Computed values

r2SCAN+rVV10 predicts that a (1 1 1) slab of Cu₂CdSnTe₂Se₂ in Fmm2 (top layer half a plane of Cd, then Se and, on the other side, top layer half a plane of Cd, then Te) has an average surface energy of 0.55 J m⁻² and an average of the principal surface stresses (mean of both faces, tension positive) of -0.1 N/m.
DFT-r2SCAN predicts that a (1 0 0) slab of FeSi₆₄ in P-43m (top layer 8 Si, then 8 Si, 8 Si, 8 Si, 8 Si, 8 Si and FeSi₈ and, on the other side, top layer 8 Si, then FeSi₈) has an average surface energy of 1.47 J m⁻² and an average of the principal surface stresses (mean of both faces, tension positive) of 0.8 N/m.